When the reaction Ca-O + H2 → Ca-H + H-O of one molecule with one Ca-O bond in amorphous CaMgSi<sub>2</sub>O<sub>6</sub> network (one typical bond of length 2.36 Å, attacked Ca linked to 6 O, leaving O linked to 1 Si, 1 Mg and 1 Ca making 104° and 129° with the bond) is calculated with r2SCAN+rVV10 (remark: a learned potential made the glass; the attacked bond doesn't fully break), the zero-point correction to the transition-state energy (relative to the free gas and the empty glass) is 0.15 eV.
We ran r2SCAN+rVV10 on the etch step I(g) → I (on its neighbour Ge), with the surface's Ge-Ge (the named bond) parted, which frees GeI3 (the first reaction of I• near the Ge-Ge back bond of (*Ge)GeI3) on Ge(111), with one H on each top Ge atom (1.25 nm² cell) (remark: without the halogen atom's spin-orbit coupling) and found that its zero-point correction to the transition-state energy (relative to the separated reactants) is -0.01 eV, its zero-point correction to the adsorption energy before reaction is 0.01 eV and its zero-point correction to the reaction energy (from the separated reactants to the product) is 0.01 eV.
When the etch step (*O)3SiF + HCl(g) → (*O)2SiClF + *OH (HCl breaking the Si-O back bond) on (101) α-cristobalite SiO<sub>2</sub> bearing 4.9 NH<sub>2</sub> groups per nm² (simulation cell of 1.63 nm²) is calculated with r2SCAN+rVV10 (remark: the surface is metastable, as it has a lower form), the zero-point correction to the transition-state energy (relative to the separated reactants) is 0.12 eV and the zero-point correction to the reaction energy (from the separated reactants to the product) is 0.12 eV.
We ran r2SCAN+rVV10 on the reaction Zr-O + H2 → Zr-H + H-O of one molecule with one Zr-O bond in amorphous Zr2Al2O7 (at one 2.16 Å bond picked as typical, with the attacked Zr bonded to 6 O, and the leaving O to 1 Al and 2 Zr at angles of 117° and 125° to the bond) (remark: a learned potential made the glass; other bonds change too; the attacked bond doesn't fully break) and found that its zero-point correction to the transition-state energy (relative to the free gas and the empty glass) is 0.18 eV and its zero-point correction to the reaction energy (from the free gas and the empty glass) is 0.26 eV.
We ran r2SCAN+rVV10 on the reaction Hf-N + H2 → Hf-H + H-N of one molecule with one Hf-N bond in amorphous Hf2Si2O5N2 (at one 2.41 Å bond picked as typical, with the attacked Hf bonded to 5 O and 3 N, and the leaving N to 2 Si and 2 Hf at angles of 90°, 97° and 129° to the bond) (remark: a learned potential made the glass; other bonds change too; rough, as the saddle's unstable mode wasn't resolved; the attacked bond doesn't fully break; the product is barely a minimum) and found that its zero-point correction to the transition-state energy (relative to the free gas and the empty glass) is 0.18 eV.